surface reaction SiHF$_{3}$_ads → SiF$_{3}$_ads + H_ads on single-crystal Ru(0001) | r2SCAN+rVV10//rev-vdW-DF2 (remark: not checked against measurements) | reaction energy relative to isolated adsorbed species, without coadsorbate interactions: -1.71 eV
reaction SiOH* → OH* + Si* on Ru/Si-terminated CsCl-type RuSi(110) | optB88-vdW//rev-vdW-DF2 (remark: not checked against measurements) | reaction energy relative to isolated adsorbed species, without coadsorbate interactions: 0.92 eV
the reaction AlH2(N(CH3)2)* → AlH(N(CH3)2)* + H* on Al-terminated Al3Ti(110) | optB88-vdW//rev-vdW-DF2 (remark: this method puts whole depositions too far uphill) | reaction energy relative to isolated adsorbed species, without coadsorbate interactions: 0.09 eV
dissociation step Al(N(CH$_{3}$)$_{2}$)Cl_ads → Al(N(CH$_{3}$)$_{2}$)_ads + Cl_ads at the Al/Ir-terminated (110) face of IrAl | RPBE//rev-vdW-DF2 (remark: this method puts whole depositions too far uphill) | reaction energy relative to isolated adsorbed species, without coadsorbate interactions: 0.49 eV